Calculated properties

Formula & System & Method & Remark & Energy required to fully detach neutral SiCl without re-optimisation of either fragment [eV] \\
\hline
slab of Si(100)-(2×1) with each dimer atom capped by one H and 3.4 caps per nm² subsequently exchanged for Cl & recoil ejection of SiCl from the surface, entire SiCl fragment knocked perpendicularly away from the surface, initially held by 3 Si–Si bonds with its Si atom 1.96 Å lower than the highest atom, lateral cell area 1.18 nm², 0 K & r²SCAN & this method missed its lab check on differences between elements' cohesive energies & 6.29 \\